First-principles data

At the RPBE level, diffusion of Cu along the Σ11 (332)[1$\bar{1}$0] symmetric tilt GB in fcc Al (remark: the same calculation in r2SCAN missed its lab check) shows an E$_{seg}$ relative to the most stable bulk Al site (negative = bound) of -0.37 eV.